{"compound": "Si3CSn2", "space_group": "P3m1", "system": "+1.5% biaxial strain in the (0001) plane", "method": "rev-vdW-DF2", "density of states within about 0.2 eV of the Fermi energy [states/eV per atom]": 0.112, "ΔE vs. the undeformed cell [meV atom⁻¹]": 4.520, "mean biaxial stress (tension positive) [GPa]": 2.344}
{"compound": "TaNbP₂", "space_group": "Pmm2", "system": "(010) plane strained biaxially by -1.5%", "method": "rSCAN", "density of states within about 0.2 eV of the Fermi energy [states/eV per atom]": 0.098}
{"compound": "SbTe", "space_group": "Fm-3m", "method": "LAK", "remark": "doubtful", "density of states within about 0.2 eV of the Fermi energy [states/eV per atom]": 0.678, "average electron speed at the Fermi level [10⁵ m/s]": 13.04}
{"compound": "HfTiNbN₃", "space_group": "P3m1", "system": "(0001) plane strained biaxially by -2.4%", "method": "DFT (PBEsol)", "density of states within about 0.2 eV of the Fermi energy [states/eV per atom]": 0.381, "ΔE vs. the undeformed cell [meV atom⁻¹]": 17.50, "mean biaxial stress (tension positive) [GPa]": -11.31}
{"compound": "Hf₄Al₂CN", "space_group": "P-3m1", "method": "DFT (r2SCAN)", "density of states within about 0.2 eV of the Fermi energy [states/eV per atom]": 0.348}
{"compound": "CoNi₂Ge₆", "space_group": "I4/mmm", "system": "at the lattice parameters of CoNi₂Si₆", "method": "DFT (PBE)", "density of states within about 0.2 eV of the Fermi energy [states/eV per atom]": 0.222}
{"compound": "Cr₄NbN₅", "space_group": "Immm", "system": "at the lattice parameters of Ti₄NbN₅", "method": "r2SCAN+rVV10", "density of states within about 0.2 eV of the Fermi energy [states/eV per atom]": 0.218, "spin polarization near EF [%]": 10.80, "maximum atom-resolved spin moment [μ_B]": 2.860}
{"compound": "Ge₂Al₂Te₅", "space_group": "P-3m1", "system": "at the lattice parameters of Ge₂Ga₂Te₅", "method": "DFT (PBE)", "remark": "doubtful", "density of states within about 0.2 eV of the Fermi energy [states/eV per atom]": 0.146}